Formula	Symmetry	Case	Theory	Remark	Result
aqueous cleavage of the Ge-N bond of Ge(OH)3-NHGeH3 (a cluster model of germanium oxynitride) by H3PO4	-	3 additional explicit H₂O, etchant at 1 mol L⁻¹, associative reaction path	PBE0-D3(BJ)/SMD//B3LYP-D4	this method missed its lab check; the change with temperature is unreliable	log10 of the Eyring rate per bond in s⁻¹ (80 °C, 1 mol/L of etchant) 6.8; log10 of the Eyring rate per bond in s⁻¹ (160 °C, 1 mol/L of etchant) 7.7
a-InGaZnO (In:Ga:Zn = 2:1:2)	-	O atom (bonded to 3 In and 1 Zn; 3.04 Å from the defect) at interstitial H (charge -1; as a hydroxyl; nearest metals In at 2.6 Å, Zn at 2.7 Å, In at 2.7 Å, In at 2.7 Å and In at 2.8 Å)	LAK on r2SCAN geometries	such values missed their lab check; a learned potential made the glass; it may ionize in a larger cell; metals trap two of the electrons, and in HSE06 such forms are almost never as stable as charge +1; includes a lasting rearrangement of the glass	quadrupole coupling C_Q of ¹⁷O 0.63 MHz
an O vacancy in amorphous In-Ga oxide (In:Ga = 1:2)	-	mean over samples	DD-PBE0 + transition-state theory with r2SCAN prefactors	a learned potential made the glass; not checked against measurements	activation energy of the defect's diffusivity (charge +2, 100 to 400 °C) 1.54 eV
gas-phase protolysis Ru(C2H5)Cp(CO)2 + HN(CH3)2 → Ru(N(CH3)2)Cp(CO)2 + C2H6	-	-	transition-state theory with Eckart tunneling on ωB97M-V//ωB97X-D3(BJ)	this method missed its lab check on rates	log10 of the rate constant in cm³ molecule⁻¹ s⁻¹ (100 °C, high-pressure limit) -46.3; log10 of the rate constant in cm³ molecule⁻¹ s⁻¹ (200 °C, high-pressure limit) -39.9; log10 of the rate constant in cm³ molecule⁻¹ s⁻¹ (300 °C, high-pressure limit) -35.6; log10 of the rate constant in cm³ molecule⁻¹ s⁻¹ (400 °C, high-pressure limit) -32.5
the gas-phase reaction Mo(CO)5(N2) → Mo(CO)5 + N2	-	-	PBE0-D3(BJ)	this method missed its lab check	bond dissociation enthalpy at 298 K 86.9 kJ/mol; reaction entropy at 298 K and 1 bar 144 J/(mol K)
Si	-	complex of hydrogen in an interstitial position and hydrogen in an interstitial position (H_i–H_i), charge 0, nearly D2d symmetry, local vibrational mode: the 3rd highest of 4, mainly a rattling of the whole H2 molecule	PBEsol at r2SCAN's lattice	-	harmonic wavenumber (64-site cell, one k-point) 744 cm-1
polar orthorhombic (Pca21) Hf0.5Zr0.5O2 with Mn on 3.12% of the cation sites and compensating vacancies on 1.56% of the O sites	-	fully relaxed (zero stress), one Zr16Hf15MnO63 SQS realization, single ferroelectric domain, Voigt axes 1 ∥ long lattice vector and 3 ∥ P counted from fluorite	HSE06 hybrid DFT	not checked against measurements	piezoelectric constant d33 -1.3 pm/V; piezoelectric constant d31 -3.7 pm/V; piezoelectric constant d32 -2.2 pm/V; piezoelectric constant d15 -3.5 pm/V; piezoelectric constant d24 6.5 pm/V; piezoelectric constant d33,f of a clamped film (along c) -2.93 pm/V
atomic Cl/Re(0001), clean surface	-	at an adsorbate coverage of 0.95 per square nanometre	r2SCAN+rVV10	-	deformation energy of the surface 0.14 eV; interaction energy of the deformed adsorbate and surface -4.27 eV; nonlocal dispersion term of the adsorption energy -0.21 eV; zero-point energy change on adsorption 0.03 eV; highest harmonic wavenumber of the adsorbate 266 cm-1
gas-phase reaction CH3CH(CH3)NH2 → CH3CHNH2 + CH3	-	-	PBE0-D3(BJ)	-	reaction enthalpy at 298 K 330.9 kJ/mol; reaction entropy at 298 K and 1 bar 180 J/(mol K)
Li2AgAl	F-43m, cubic	-	PBEsol + Boltzmann transport with electron-phonon scattering	the same calculation in r2SCAN missed its lab check	phonon-limited resistivity at 295 K 6.37 μΩ cm; electron mean free path at 295 K, as ρλ over the phonon-limited resistivity 13.8 nm
hydroxylated α-Al2O3(0001) with a bridging OH density of 15.3 nm⁻²	-	band of the bend of OH bonded to two Al and Hf (the higher in wavenumber of 2 such; 2 modes per cell) at the reacting site before the step O-H* + O-HfCl3* → (O)2HfCl2* + HCl (earlier: HfCl4 binds at O-H and loses Cl as HCl), A_cell = 1.4 nm²	r2SCAN+rVV10	such values missed their lab check in r2SCAN+rVV10	harmonic wavenumber (intensity-weighted mean) 1106 cm-1; harmonic wavenumber with D in place of H 825 cm-1
amorphous SiO2 with 4.1 OH per nm²	-	reaction [C2H3O2]* + Hf(OtBu)4 → OtBu* + [C2H3O2]Hf(OtBu)3 (Hf(OtBu)4 = tetrakis(tert-butoxo)hafnium) at a full inhibitor layer of acetic acid (bound by AcOH + OH* → C2H3O2* + H2O; 3.4 per nm²), less one molecule per cell,, 1.45 nm² cell, gas at 10 Pa	transition-state theory on r2SCAN+rVV10	not checked against measurements; one patch of a glass that a learned potential made; the slab has a lower form; with estimated vibrations	log10 of the net rate per site in s⁻¹, ignoring competing reactions (150 °C) -3.7; log10 of the net rate per site in s⁻¹, ignoring competing reactions (250 °C) -4.3; log10 of the net rate per site in s⁻¹, ignoring competing reactions (350 °C) -4.6
gas-phase reaction AlH2(NMe2) → AlH3 + MeN=CH2	-	-	transition-state theory on PBE0-D3(BJ)	not checked against measurements; the saddle lies below the separated products	log10 of the high-pressure rate constant in s⁻¹ (200 °C) -4.1; log10 of the high-pressure rate constant in s⁻¹ (300 °C) -0.7; log10 of the high-pressure rate constant in s⁻¹ (400 °C) 1.4
gas-phase dissociation SiBr(OMe) → Si(OMe) + Br	-	-	ωB97M-V//ωB97X-D3(BJ)	not checked against measurements	bond dissociation energy at 0 K 3.97 eV
lone calcium atom on a free-standing one-layer 1H-WS2 membrane with one vacant S column (two S atoms missing)	-	adsorbed state, 79-atom supercell of the sheet	HSE06+rVV10 on r2SCAN+rVV10 geometries	-	highest filled level relative to the vacuum (on the atom's side) -4.67 eV; lowest empty level relative to the vacuum (on the atom's side) -3.37 eV
D022 Al3V	-	at the r2SCAN equilibrium geometry	r2SCAN meta-GGA	-	ballistic conductance per area (across the (001) plane) 0.0995 ×10¹⁵ S/m²; ballistic conductance per area (across the (100) plane) 0.0720 ×10¹⁵ S/m²; ballistic conductance per area (across the (110) plane) 0.0690 ×10¹⁵ S/m²; ballistic conductance per area (across the (101) plane) 0.0799 ×10¹⁵ S/m²; ballistic conductance per area (across the (111) plane) 0.0748 ×10¹⁵ S/m²
hydroxylated monoclinic ZrO2(-111), with 4.5 bridging OH per nm²	-	reaction Ru(EtCp)(NC4H4) → Ru(NC4H4)* + EtCp* (Ru(EtCp)(NC4H4) = (ethylcyclopentadienyl)(pyrrolyl)ruthenium), 1.33 nm² cell, gas at 10 Pa	transition-state theory on HSE06-D3(BJ)//r2SCAN+rVV10	r2SCAN+rVV10 missed its lab check on sticking probabilities; the product can fall back, so it assumes a further step that takes 1 s; with estimated vibrations	log10 of the net rate per site in s⁻¹, ignoring competing reactions (150 °C) -30.8; log10 of the net rate per site in s⁻¹, ignoring competing reactions (250 °C) -24.8; log10 of the net rate per site in s⁻¹, ignoring competing reactions (350 °C) -21.2; log10 of the net rate per site in s⁻¹, ignoring competing reactions (450 °C) -20.1
process HF + Si(OSiH3)3(NHSiH3) → SiF(OSiH3)3 + SiH3(NH2) in the aqueous phase	-	1 M in pure H2O, no dissociation, no explicit solvent waters	r2SCAN-D4/SMD//B3LYP-D4	checked against only a few measurements; the continuum hydrates HF too weakly	Gibbs energy of reaction at 25 °C -71.6 kJ/mol
ZrO2:Mg (3.12 cat%) in the monoclinic P21/c phase with compensating V_O on 1.56% of sites	-	epitaxially strained to the (111) plane of the polar phase at -1% biaxial strain, in its own lowest-energy orientation, single Zr31MgO63 SQS	HSE06 on r2SCAN+rVV10 geometries	not checked against measurements; the monoclinic phase is strongly distorted	computed band gap (counting any defect levels) 5.4 eV
electron-impact ion-pair formation from gas-phase HfOCl giving HfO⁺ and Cl⁻	-	-	B2GP-PLYP-D3(BJ)//ωB97X-D3(BJ)	not checked against measurements	thermochemical threshold energy at 0 K 8.53 eV
amorphous Ga-Zn-O with Ga:Zn = 1:2	-	O atom (bonded to 1 Ga and 3 Zn at 1.86 to 2.10 Å), non-defective cell, melt-quench realization 1	r2SCAN meta-GGA	such values missed their lab check; a learned potential made the glass	quadrupole coupling C_Q of ¹⁷O -1.76 MHz; field-gradient asymmetry η 0.53
gaseous BCl2(NHMe)	-	name: dichloro(methylamino)borane	ωB97M-V//ωB97X-D3(BJ)	not checked against measurements	adiabatic ionization energy 9.68 eV
gas-phase protolysis SiH3N(CH3)2 + CH3OH → SiH2(N(CH3)2)(OCH3) + H2	-	-	ωB97M-V//ωB97X-D3(BJ)	this method missed its lab check on activation energies	activation enthalpy at 298 K (from separated reactants, singlet path) 108.4 kJ/mol
SrTiO3 (perovskite, 8 f.u. cell, 4 La in place of Sr, 4 Ga in place of Ti)	-	quasi-random site occupation (one cell), zero-stress geometry	DFT (PBEsol)	not checked against measurements	energy relative to 0.5 perovskite SrTiO3 + 0.5 perovskite LaGaO3 12.3 meV per formula unit
hydroxylated monoclinic HfO2(-111), with 2.3 terminal OH and 2.3 bridging OH per nm²	-	surface Hf atom (bonded to 6 O, and to O of the adsorbate; 1.6 Å below the adsorbate-free surface's top heavy atom; one of 2 alike) beside intact adsorbed Si(nPr)(OMe)3, coverage 0.76 per nm²	HSE06 ΔSCF on r2SCAN+rVV10 geometries	its lab check passed, but had no case like this; less sure for a transition metal in a compound	core-level Hf 4f7/2 binding-energy shift (relative to the substrate's own line) 0.10 eV
PtPb	P6_3/mmc, hexagonal	-	r2SCAN + Boltzmann transport	this method missed its lab check	phonon-limited resistivity at 673 K (along a) 28.7 μΩ cm; phonon-limited resistivity at 673 K (along c) 59.6 μΩ cm; phonon-limited resistivity at 673 K (averaged over directions) 34.7 μΩ cm
clean Si(001)-2×1, with one P atom just under the site	-	reaction GeH4(g) → GeH3* + H* (dissociative adsorption) at the two atoms of one dimer (bare Si and bare Si), 2.36 nm² cell	HSE06-D3(BJ)//r2SCAN+rVV10	r2SCAN+rVV10 missed its lab check on barriers; its electronic state is in doubt	activation barrier (from the adsorbed state) 0.29 eV; transition-state energy (relative to the separated reactants) -0.24 eV; reverse barrier 2.32 eV
N atom adsorbed on Mo(110) at a NH precoverage of 12.5 nm⁻²	-	lateral cell area: 1.12 nm²	rev-vdW-DF2	this method missed its lab check on clean surfaces	formation energy (against NH3(g) and H2(g)) -0.37 eV; change in adsorption energy from the clean surface (positive if weaker) 0.57 eV
bare (110) face of tungsten	-	reaction Hf(NMe2)4 → C8H23HfN4* + H* (by C-H scission; Hf(NMe2)4 = tetrakis(dimethylamido)hafnium) at a full inhibitor layer of butyl(dimethylamino)dimethylsilane (bound by SiMe2(nBu)(NMe2) → SiC8H20N* + ½ H2; 2.0 per nm²), less one molecule per cell,, slab cell with a surface area of 1.48 nm²	rev-vdW-DF2//r2SCAN+rVV10	not checked against measurements	transition-state energy (relative to the separated reactants) 0.10 eV; activation barrier (from the adsorbed state) 0.83 eV; shift of the transition-state energy by the inhibitor (inhibited less uninhibited surface, each at its best site) 3.14 eV
a-InGaZnO (In:Ga:Zn = 2:2:1)	-	O atom (bonded to 2 In and 1 Ga at 1.93 to 2.17 Å), non-defective cell, melt-quench realization 6	HSE06 on r2SCAN geometries	such values missed their lab check; a learned potential made the glass	quadrupole coupling C_Q of ¹⁷O 5.18 MHz
HfCl4 adsorbed on TiN(111), with a full layer of O in the places of the next N, and H on one O in three	-	coverage 1.08 per nm², intact	vdW-DF2	not checked against measurements; an idealized termination	adsorption energy (negative if bound) -0.91 eV
dissociative electron capture by Mo(CO)(NO) in the gas phase giving Mo(CO) + NO⁻	-	-	B2GP-PLYP-D3(BJ)//ωB97X-D3(BJ)	not checked against measurements; a ground state's spin is unsure; spin-contaminated	thermochemical threshold energy at 0 K 2.78 eV